Task: estimate the transition-state theory on rev-vdW-DF2//r2SCAN+rVV10 result for the reaction O-H* + Hf(NMe2)4 → O-Hf(NMe2)3* + HNMe2 (Hf(NMe2)4 = tetrakis(dimethylamido)hafnium) at a full inhibitor layer of butanal (bound by butanal + H* → C4H9O*; 3.0 per nm²) on hydroxylated (-111) surface of monoclinic ZrO2, with 4.5 bridging OH groups per nm² (1.33 nm² surface unit cell, gas-phase pressure of 10 Pa) (remark: not checked against measurements; an unconfirmed saddle; the separated products may be too high; with estimated vibrations).
Answer: log10 of the site-normalized net reaction rate in s⁻¹ at 150 °C, with competing channels neglected -15.1, log10 of the site-normalized net reaction rate in s⁻¹ at 250 °C, with competing channels neglected -13.6 and log10 of the site-normalized net reaction rate in s⁻¹ at 350 °C, with competing channels neglected -12.6